First-principles data

Formula, Space group, Case, Method, Remark, Result
Re on Hf's site in amorphous Hf41Si11N48, -, mean over sites, RPBE on r2SCAN geometries, not checked against measurements; a learned potential made the glass; some hops don't start from their lowest state; sites were chosen for an easy hop of the host's atom, binding energy to a neighboring Hf vacancy (positive = attractive) -0.51 eV
wurtzite gallium nitride, -, "zinc substitutional on gallium paired with a gallium monovacancy, total spin moment of 2 μB in the -2 charge state and 1 μB in the -3 charge state, with a metastable structure in the -3 charge state", HSE06, "the pair isn't bound at some charges; such barriers missed their lab check, and real ones can be far lower", Marcus barrier for electron capture in charge state -2 0.06 eV; Marcus activation energy for hole capture by the defect in charge state -3 1.08 eV
near-interface V_O–H defect in the Al2SiO5/GaN(0001) stack, -, "1.1 Å deep in a-Al2SiO5 on N-face GaN (000-1), interface 2", HSE06, one site in one model; a lower structure may be missing; the passivant doesn't stay bonded at the defect; includes a wider rearrangement of the stack; its depth differs with its charge; not checked against measurements, defect passivation energy with a reservoir of H2 molecules and a mid-gap Fermi level in GaN (negative for an exothermic reaction) -1.52 eV
gaseous GaMe2(NEtMe), -, name: (ethylmethylamido)dimethylgallium, G0W0@ωB97X-D3(BJ)//ωB97X-D3(BJ), not checked against measurements, "BE of occupied level 8 (levels counted from the highest, degeneracies grouped) 14.1 eV; BE of occupied level 9 (levels counted from the highest, degeneracies grouped) 14.6 eV; BE of occupied level 10 (levels counted from the highest, degeneracies grouped) 15.4 eV; BE of occupied level 11 (levels counted from the highest, degeneracies grouped) 16.2 eV; BE of occupied level 12 (levels counted from the highest, degeneracies grouped) 19.1 eV; BE of occupied level 13 (levels counted from the highest, degeneracies grouped) 21.6 eV"
"hydroxylated wurtzite ZnO(0001), with 5.6 bridging OH per nm²", -, "band of the Zn-O stretch of OH bonded to Hf and Zn (mixed with the Zn-O stretch of O bonded to Hf and Zn; one mode per cell) at the reacting site after the step O-H* + HfCl4 → O-HfCl3* + HCl, 1.1 nm² cell", rev-vdW-DF2, not checked against measurements; the slab has an unscreened polarization field; the product may have lower forms, per-cell infrared absorption intensity for light polarized normal to the surface 1.3 km/mol
amorphous In-Ga-Zn oxide (In:Ga:Zn = 3:1:1), -, "O atom (neighbours Ga at 1.87 Å (which has 5 O), In at 2.03 Å (5 O), In at 2.03 Å (6 O)), defect-free, quenched sample 7, 1 eV broadening, energy scale calibrated to ZnO's measured peak", r2SCAN with a full core hole, such values missed their lab check; a learned potential made the glass, position of the 5th of 5 absorption peaks at the O K edge 546.7 eV
reaction CoCp(CO)2(g) + 5 HCOOH(g) → Co(s) + 12 CO(g) + 15/2 H2(g), -, -, RPBE//rev-vdW-DF2, "this method missed its lab check, putting depositions too far uphill", electronic contribution to the reaction energy 11.49 eV; reaction Gibbs energy at 200 °C with all gaseous species at partial pressures of 1 bar 0.40 eV; reaction Gibbs energy at 300 °C with all gaseous species at partial pressures of 1 bar -1.47 eV; reaction Gibbs energy at 400 °C with all gaseous species at partial pressures of 1 bar -3.36 eV
near-interface V_O–N defect in the HfO2/GaN(0001) stack, -, "0.8 Å deep in a-HfO2 on Ga-face GaN (0001), interface 1", HSE06, one site in one model, "total spin magnetization in charge state 0 1 μB; nearest-neighbor distance of the N atom, to Ga, charge state 0 1.895 angstrom; partial charge of the nitrogen atom from intrinsic atomic orbitals, charge state 0 -0.68 e; highest Hirshfeld atomic spin density, on N, q = 0 0.75 μB"
N on O's site near the interface of amorphous Al2O3 on amorphous InGa3Zn2O8, -, "5.2 Å into the amorphous Al2O3 from interface 1, at a site bonded to 4 Al, Fermi level at the VBM of amorphous InGa3Zn2O8, against N2 molecules and O2 molecules", HSE06, one site in one model; not checked against measurements, formation energy (q = 0) 5.25 eV; formation energy (q = -1) 7.49 eV
the aqueous cleavage of the Si-O bond of Si(CH3)(OH)2-OSi(OH)3 (a cluster model of a low-k organosilicate) by two HF, -, "3 further explicit waters, etchant at 1 mol/L, its parts already together, associative path", r2SCAN-D4/SMD//B3LYP-D4, "this method missed its lab check; in ωB97M-V/SMD it lies below a neighboring minimum, so is no barrier from that side", Gibbs free energy of TS2 (Si–O bond cleavage with 2 H transfers) relative to the separated reactants at 25 °C 41.4 kJ mol⁻¹
"RuAl/Hf0.5Zr0.5O2/RuAl capacitor (polar Pca2_1 (001) film, (110) electrodes, short-circuited)", -, "8-cation-plane ordered film, CsCl-type RuAl strained to the film lattice, abrupt single-domain model, cubic fluorite as the zero of polarization, 1/2 N added for every outermost cation at the top interface, P directed away from it", PBEsol on r2SCAN+rVV10 geometries, not checked against measurements; includes any change in the interface's reconstruction, "formation energy with respect to the stoichiometric interface and N2 at 0 K, without corrections -0.83 eV per N added"
out-diffusion of F at the δ-Ni2Si(100) surface terminated by Ni, -, "axes b < a < c, weakest-bound atom of a 9.6 F atoms/nm² adlayer (5 per cell), rest left on the surface, from its most stable site within 2.15 Å below the surface to its most stable surface site", rev-vdW-DF2 + harmonic transition-state theory, "not checked against measurements; the layer reconstructs the surface, and other reconstructions may be lower; a whole plane shifted sideways, so it may depend on the slab's size; the saddle leads to a state with another adatom moved", lg(k/s⁻¹) at 200 °C 10.8; lg(k/s⁻¹) at 300 °C 11.1; lg(k/s⁻¹) at 400 °C 11.4
vitreous Ga2O3, -, "reaction Ga-O + NH3 → Ga-NH2 + H-O of one molecule with one Ga-O bond, bond selected as typical, Ga–O distance 1.84 Å, first shell of 4 O for the attacked Ga and 3 Ga for the leaving O, Ga–O–Ga angles involving the bond 114°, 114°", r2SCAN+rVV10, a learned potential made the glass; other bonds change too; the attacked bond doesn't fully break; includes a lasting rearrangement of the glass, ΔE_ZPE at the TS (vs. free gas + empty glass) 0.02 eV; ZPE correction to the reaction energy (from the gas-phase molecule and pristine glass) 0.16 eV
ruthenium aluminide, "Pm-3m, No. 221", "rhodium diffusion via vacancies, on the Al sublattice, in a pair with one Al vacancy", r2SCAN, "not checked against measurements; a lower, disordered structure isn't counted; an upper bound; activation energies built on it missed their lab check", "migration barrier in all three dimensions 3.72 eV; highest transition-state energy among the impurity hops, referenced to the ground-state impurity–vacancy complex 1.52 eV"
"GeO2(110) (rutile, fluorinated, initial terminal F: 5.6 nm⁻², initial bridging F: 5.6 nm⁻², HF adsorbed: 7.5 nm⁻²)", -, lateral cell area of 1.07 nm², r2SCAN+rVV10, "a rebuilt layer, which a real surface needn't reach; from a provisional projection; sensitive to the slab's thickness", "mean ICOHP per H-O bond, added H with 1 O neighbors -9.08 eV; mean BO(H–O) by ICOBI, added H bonded to 1 O 0.72"
"hydrogenated amorphous silicon, with 10% H (modelled as H12Si108)", -, "reaction Si-Si + HCl → Si-Cl + H-Si of one molecule with one Si-Si bond, at one 2.33 Å bond picked for a low transition state, with the attacked Si bonded to 4 Si, and the leaving Si to 4 Si at angles of 89°, 111° and 134° to the bond", PBE0-D3(BJ) on r2SCAN+rVV10 geometries, "barely checked against measurements; a learned potential made the glass; other bonds change too; probably about 0.2 eV too low, to judge by coupled cluster on molecules", E_act with respect to the molecule's most favorable state next to the bond 0.71 eV
"AlI3* → AlI2* + I* on Br-precovered, Al-terminated Al3Ta(110) (7.2 Br/nm²)", -, simulation cell of 1.4 nm² in the surface plane, optB88-vdW//rev-vdW-DF2, the same calculation in rev-vdW-DF2 missed its lab check on clean surfaces' barriers; the layer has a lower arrangement that the search missed; the surface itself rearranges; counts from the reactant's rearranged layer; may include a further rebuilding of the surface; it binds differently on the clean surface, "TS energy shift, covered minus clean surface, gas-referenced 1.75 eV"
"isolated Ge adatom on the clean, W-terminated WC(0001) surface", -, -, transition-state theory on rev-vdW-DF2 with r2SCAN+rVV10's prefactor, the same calculation in r2SCAN+rVV10 missed its lab check on barriers, "surface-diffusion hop rate per path, lowest-barrier direction, 25 °C 1.8e+06 s⁻¹; surface-diffusion hop rate per path, lowest-barrier direction, 100 °C 3.1e+07 s⁻¹; surface-diffusion hop rate per path, lowest-barrier direction, 250 °C 7.9e+08 s⁻¹; surface-diffusion hop rate per path, lowest-barrier direction, 400 °C 4.7e+09 s⁻¹"
"La/Cl co-substituted tetragonal ZrO2 of space group P42/nmc, with La on 6.25% of cation sites and Cl on 3.12% of anion sites", -, "no applied stress, one SQS realization with cell contents Zr30La2O62Cl2", r2SCAN, "not checked against measurements; the tetragonal cell is distorted, and is tetragonal only on average", one third of the trace of the optical dielectric tensor 5.01
"P(CH3)3(ads) → P(CH3)2(ads) + CH3(ads) on η2-phase CuAl(001), Al/Cu-terminated, Miller indices referred to axes b < c < a", -, -, optB88-vdW//rev-vdW-DF2, not checked against measurements, reaction energy with each species adsorbed separately -0.68 eV
short-circuited W(110)/Pca2_1-Hf0.5Zr0.5O2(001)/W(110) heterostructure, -, "8-cation-layer monodomain film, cation-ordered, sharp interfaces, bcc W electrodes strained to the film lattice, 1/2 excess O per terminal cation at the top interface, P referenced to cubic fluorite and directed toward the top electrode", TASK on r2SCAN+rVV10 geometries, not checked against measurements, out-of-plane E-field in the film (negative if depolarizing) -0.2 MV/cm
ZrCpCl3 adsorbed on Si-terminated ZrSi2(021) (axes c < a < b), -, -, rev-vdW-DF2, -, nearest-neighbour Zr_ads–Si_surf distance 2.77 angstrom; shortest zirconium-zirconium bond from adsorbate to surface 3.61 angstrom; nearest-neighbour Cl_ads–Zr_surf distance 2.66 angstrom; longest intra-adsorbate Zr-C bond length 2.52 angstrom; d_C–C of the adsorbed species 1.42 angstrom; longest intra-adsorbate Zr-Cl bond length 2.55 angstrom
clean Ge(111) 2×2 surface with Ge adatoms, -, "reaction Si3H8(g) → Si2H5* + SiH3* (dissociative adsorption; Si2H5 goes to the Ge rest atom and SiH3 to the Ge adatom) at an adatom and the nearest rest atom (bare Ge and bare Ge), 1.66 nm² slab cell", transition-state theory on HSE06-D3(BJ)//r2SCAN+rVV10, r2SCAN+rVV10 missed its lab check on barriers, "log10 of the number of barrier crossings per second per free site from the gas at 1 Torr, 300 °C 0.0; log10 of the number of barrier crossings per second per free site from the gas at 1 Torr, 400 °C 0.1; log10 of the number of barrier crossings per second per free site from the gas at 1 Torr, 500 °C 0.2; log10 of the rate constant in s⁻¹ from the adsorbed state at 300 °C 5.3; log10 of the rate constant in s⁻¹ from the adsorbed state at 400 °C 6.3; log10 of the rate constant in s⁻¹ from the adsorbed state at 500 °C 7.0"
"α-quartz SiO2(10-10) with 7.6 vicinal silanols per nm², after replacing 7.6 OH per nm² by Cl", -, lateral cell area of 1.31 nm², r2SCAN+rVV10, -, "q_Cl from Bader charge analysis, averaged over added Cl with 1 Si in the first coordination shell -0.78 e; mean length of the Cl-Si bonds formed by added Cl with Si coordination number 1 2.016 angstrom"
reaction HfI4(g) + 1/2 H2(g) + NH3(g) → HfN(s) + 4 HI(g), -, -, r2SCAN+rVV10//rev-vdW-DF2, "this method missed its lab check, putting depositions too far uphill", electronic contribution to the reaction energy 2.36 eV; reaction Gibbs energy at 200 °C with all gaseous species at partial pressures of 1 bar 1.14 eV; reaction Gibbs energy at 300 °C with all gaseous species at partial pressures of 1 bar 0.97 eV; reaction Gibbs energy at 400 °C with all gaseous species at partial pressures of 1 bar 0.79 eV
amorphous GeS2, -, "one N2 molecule, at one cell's bottleneck, centred 2.5 Å from the nearest atom of the undisturbed glass, closest contact N to S 2.93 Å", PBE0-D3(BJ) on r2SCAN+rVV10 geometries, not checked against measurements; a learned potential made the glass, "gas permeation barrier, taken as the maximum insertion energy along the easiest path through the glass with respect to the free gas 0.39 eV; E_TS − E_min for diffusion (TS: highest point of the easiest path through the glass, min: lowest-energy site) 0.68 eV"
dissociation of adsorbed Al(CH3)2Cl into adsorbed Al(CH3)Cl and CH3 on the Al-terminated (001) surface of θ-CuAl2 carrying 2.2 1-dimethylamino-2-propoxide (dmap) ligands per nm², -, "1.83 nm² cell, dmap: 1-dimethylamino-2-propoxide", RPBE//rev-vdW-DF2, "the surface itself rearranges; the layer rearranges into a higher form than its reference, and a lower one may exist; getting through the layer probably has a higher barrier; it binds differently on the clean surface; the clean surface's cell may differ in width", "TS energy shift, covered minus clean surface, gas-referenced 0.55 eV"
wurtzite aluminum nitride, -, "carbon substitutional on nitrogen paired with a carbon substitutional on nitrogen, charge -1, spin 1/2, about Cs symmetry, nucleus: N with 4 Al at 1.88 to 1.92 Å, 3.08 Å from the atom with the most spin, mean of 2 alike", HSE06, -, a_iso(¹⁴N) 3.73 MHz; ¹⁴N anisotropic hyperfine constant b (A∥ = a + 2b) 1.28 MHz; C_Q(¹⁴N) -0.06 MHz; atomic spin population (Voronoi partitioning) 0.023 electrons; s-orbital spin population in the atom's PAW sphere 0.002 electrons; net p-electron spin within the atom's projector augmented-wave sphere 0.016 electrons
the reaction SiH3Cl* → SiH2Cl* + H* on Ru/Si-terminated CsCl-type RuSi(110) precovered with 3.1 PF3 per nm², -, 0.97 nm² cell, harmonic transition-state theory on rev-vdW-DF2, this method missed its lab check on clean surfaces' barriers, "300 °C reverse rate constant per site at unit coverages, log10(k/s⁻¹) 9.5; log10 of the reactive sticking probability at 300 °C, assuming no blocking by the layer 0.0"
amorphous 1:3:2 indium-gallium-zinc oxide, -, "H atom (of a hydroxyl; nearest O at 0.974 and 2.35 Å; its O has Ga at 1.95 Å (which has 5 O), Ga at 1.99 Å (5 O)) at interstitial H (charge +1; as a hydroxyl; nearest metals Ga at 2.5 Å, Ga at 2.5 Å, Ga at 3.3 Å, Zn at 3.4 Å and Ga at 3.5 Å)", HSE06 on r2SCAN geometries, "such values missed their lab check, which had only other elements; a learned potential made the glass", nuclear quadrupole coupling constant C_Q of ²H 0.275 MHz; η (EFG) 0.10
an N vacancy with added F near the interface of Si3N4 on the polar faces of Al0.25Ga0.75N, -, "1.4 Å into the Al0.25Ga0.75N from interface 1, the metal face, (0001), of Al0.25Ga0.75N against Si3N4", r2SCAN, one site in one model; the same calculation in HSE06 missed its lab check, +2/0 CTL relative to the Al0.25Ga0.75N VBM 2.22 eV
interstitial oxygen near the interface between HfO2 and Ge(001), -, "1.1 Å into the Ge from interface 1, the upper (001) face of Ge against HfO2, bonded to 2 Ge at charge +2, bonded to 1 Ge + 1 Hf at charge -2", r2SCAN, one site in one model; shallow levels aren't counted; includes a wider rearrangement of the stack, energetically favored charge state with E_F at the VBM of germanium 2 e; defect charge state with the Fermi level at the Ge conduction band edge 0.00 e